Simulation summary

Compound; Symmetry; System; Functional; Remark; Result
methylated a-SiO2 representing SiOCH, with surface densities of 2.8 nm⁻² for Si-CH3 and 1.4 nm⁻² for OH; -; "reaction O-H* + Ru(tmm)(CO)3 → O-Ru(CO)3(tmm·H)* (Ru(tmm)(CO)3 = tricarbonyl(trimethylenemethane)ruthenium) at a full inhibitor layer of butyltrihydroxysilane (bound by Si(nBu)(OH)3 → SiC4H11O3* + H*; 2.8 per nm²), less one molecule per cell,, lateral cell area: 1.45 nm²"; ωB97M-V//r²SCAN+rVV10; "not checked against measurements; a higher saddle may lie on the way; a surface atom is drawn up, over an unknown barrier; an unconfirmed saddle; one patch of a glass that a learned potential made; the slab may have a lower form"; "apparent activation energy relative to the separated reactants 1.09 eV; E_TS − E_IS, with the adsorbed state as initial state (IS) 1.95 eV; ΔE‡ shift of the TS level by the inhibitor (inhibited − uninhibited, best site on each) 0.46 eV"
CH3NH2 adsorbed on Ru(0001); -; -; optB88-vdW//rev-vdW-DF2; the same calculation in rev-vdW-DF2 missed its lab check; "ΔE_ads (negative for stable adsorption) -1.38 eV; formation energy w.r.t. CH4(g) + NH3(g) + H2(g) -0.35 eV"
non-crystalline In–Ga–Zn oxide with [In]:[Ga]:[Zn] = 2:1:3; -; "Zn atom (bonded to 4 O; 3.39 Å from the defect) at interstitial H (charge -1; as H on metal; nearest metals Ga at 1.6 Å, Ga at 2.0 Å, Zn at 2.6 Å, Zn at 3.1 Å and In at 3.3 Å)"; r2SCAN meta-GGA; "not checked against measurements; a learned potential made the glass; usually not the lowest form at this charge; without the cell's charged background, about 0.2 eV higher per unit of positive charge; with the core hole its sign may differ"; "Zn 1s binding energy shift without final-state effects, relative to the Zn average in the defect-free film 0.07 eV; defect-induced initial-state shift in the Zn 1s binding energy of the same atom -0.13 eV"
cubic Mo; Im-3m; cleavage through a sheet of interstitial H in the (110) plane, H coverage 3.56 atoms nm⁻² or 1 per 4 primitive 1×1 cells, no net cell charge, cleavage through a 2.23 Å interlayer gap; PBEsol on rescaled r²SCAN geometries; not checked against measurements; ideal work of separation to form two relaxed surfaces 5.47 J m-2
gaseous Ga(vinyl)3⁻; -; doublet, anion of: trivinylgallium; ωB97X-D3(BJ); -; "Ga Hirshfeld charge 0.15 e; Hirshfeld charge on each vinyl ligand -0.39 e; Ga Hirshfeld spin population 0.61; Hirshfeld spin population on each vinyl ligand 0.13"
silicon dangling bond back-bonded to three silicon atoms near the interface of HfO2 with Si(001); -; 0.7 Å above the lower Si(001)/HfO2 interface, in the Si, interface 2; HSE06 hybrid DFT; "one site in one model; one charge is only metastable; this method failed its lab check"; "thermodynamic charge-state transition energy (+1/0) from the top of the silicon valence band -0.11 eV; (+1/0) charge transition level below the CBM of Si 1.23 eV; (+1/0) charge transition level above the VBM of amorphous HfO2 2.76 eV; E_CBM(a-HfO2) − ε(+1/0) 2.80 eV"
reaction MoHCp2* → MoH(Cp)* + (Cp)* on Si-terminated hexagonal MoSi2(10-11); -; -; RPBE//rev-vdW-DF2; "this method puts whole depositions too far uphill; the surface itself rearranges"; energy change of the surface reaction, each species adsorbed on its own -1.30 eV
aqueous reaction in which water splits the Si-N bond of SiH3-NHSiH3 (a molecular model of polysilazane or H-rich nitride); -; 3 additional explicit water molecules, pure water, associative mechanism; DLPNO-CCSD(T)/CBS//B3LYP-D4 plus ωB97M-V/SMD solvation; "this method missed its lab check; ωB97M-V's Si-N barriers are far below those from measured etch rates"; "ΔG‡(25 °C, largest rise from reactants or any earlier minimum) 110.4 kJ/mol; log10 of the Eyring rate constant per bond (s⁻¹) in pure water at 25 °C -6.5"
Mo self-diffusion along the metastable form of the coincidence interface of Mo(110) with two sheets of graphene; -; 16:22 coincidence cell, 6.2° rotation, graphene strained -0.1% and -2.6%; r²SCAN+rVV10; "the same calculation in r2SCAN missed its lab check; an idealized interface; the saddle lies below the minimum in this method, so it's no true barrier; the clean interface may be only metastable"; minimum activation energy over directions, referenced to bulk diffusion -2.25 eV
AlN; -; B-on-Al substitution, charge +1, spin 1/2, about Cs symmetry, nucleus: N with 1 B at 1.53 Å and 3 Al at 1.96 to 1.98 Å, 3.21 Å from the atom with the most spin, mean of 2 alike; r²SCAN on HSE06 geometries; in a test radical the isotropic part was over 25% off the all-electron value; "isotropic ¹⁴N hfcc 1.39 MHz; ¹⁴N anisotropic hyperfine constant b (A∥ = a + 2b) 1.08 MHz"
interstitial H in amorphous In-Ga-Zn oxide (In:Ga:Zn = 2:2:1); -; 168-atom sample no. 7, Fermi level at the conduction band minimum, against ½H2; HISS; "a learned potential made the glass; not checked against measurements"; "formation energy at the most stable site in charge state +1 -0.65 eV; ΔE_f(q = -1) at the lowest-energy site, with q = -1 limited to the hydride 0.46 eV"
cerium-doped Hf0.5Zr0.5O2 in the polar Pca2_1 phase, Ce on 12.5% of cation sites; -; (001) film, +2% biaxial strain, Hf14Zr14Ce4O64 SQS cell, single domain, axis 1 = long axis, axis 3 ∥ P (fluorite reference); DFT (PBEsol); not checked against measurements; "piezoelectric stress constant e33 -2.22 C/m2; piezoelectric stress constant e31 -2.77 C/m2; piezoelectric stress constant e32 -1.85 C/m2; piezoelectric stress constant e15 -0.48 C/m2; piezoelectric stress constant e24 0.52 C/m2"
antipolar orthorhombic (Pbca) Hf0.5Zr0.5O2 doped with 6.25 cat.% Ti; -; in-plane cell vectors of the polar phase's (111) plane scaled by -2% biaxial strain, own orientation of lowest energy, one special quasi-random Hf15Zr15Ti2O64 cell; HSE06 on r²SCAN+rVV10 geometries; not checked against measurements; "highest occupied state relative to that of the polar Pca2_1 film (anion alignment) -0.12 eV; E_CBM − E_CBM(polar Pca21 film), aligned at the anions -0.10 eV"
tetragonal Ru2Al3; I4/mmm; Ru on Al's site paired with one Al vacancy; RPBE + transition-state theory with r²SCAN vibrations; "the same calculation in r2SCAN missed its lab check on diffusion in compounds; its lowest form is Ru vacancy plus 2 × Ru on Al's site; uses lower magnetic states in which it wasn't relaxed"; lg D of the defect itself, ⊥ c, 300 °C, D in cm² s⁻¹ -11.6
monoclinic InGaZnO4; P2/m; N-on-O substitution adjacent to antisite Zn on the Ga sublattice, Ga and Zn ordered in rows, charge +1, spin 1/2, on the O site with 2 Ga and 2 Zn at a mean 1.99 Å, about Cs symmetry, nucleus: Ga with 3 O at 1.84 Å and 1 N at 1.88 Å, 1.88 Å from the atom with the most spin; r²SCAN on HSE06 geometries; this charge is never the stable one; "⁶⁹Ga quadrupolar coupling constant C_Q 15.4 MHz; local spin population from Voronoi analysis 0.000 electrons"
a free-standing (001) film of 8 cation layers cut from tetragonal (P42/nmc) HfO2; -; indexed on a 3.6 × 3.6 × 5.2 Å cell, with 2 × (O replaced by 2 F) on each face per 25 Å² cell; LDA on r²SCAN+rVV10 geometries; "not checked against measurements; the film left that phase as it relaxed, and what it became depends on the search"; "excess energy normalised to surface area, averaged over both sides, taking the crystal and free HF and H2O at 0 K as zero -1.441 J m-2; excess energy over the bulk monoclinic (P21/c) polymorph and free HF and H2O molecules at 0 K -171.3 meV per cation; ΔE_rxn per O exchanged for 2 F (clean-slab reference, HF consumed, H2O formed, negative if favored) -2.536 eV; magnitude of the vacuum-level step across the film 0.00 eV"